Compound, Symmetry, Functional, Result
LuNbO₄, "P4̄m2, #115", PET-OMAD-S (machine-learned potential), lowest optical phonon at the zone centre (negative if imaginary) -119.3 cm⁻¹
K₅AgTe₃, "P6̄2m, #189", PBEsol, volume 42.5 Å³ per atom